Calculated properties

crystal	space group	system	functional	remark	change in relaxed ideal work of fracture per In atom (energy at the new surface minus that in the bulk, negative if embrittling) [eV]	change in relaxed work of separation ΔW_sep/W_sep,0 relative to the pure crystal [%]
Ir	Fm-3m	cleavage through a sheet of In on Ir sites in the (111) plane, 3.91 In per nm² or 1 per 4 primitive cells of the plane, neutral cell, cut between atomic planes 2.22 Å apart	PBEsol on rescaled r2SCAN geometries	the same calculation in r2SCAN missed its lab check	-1.63	-19.3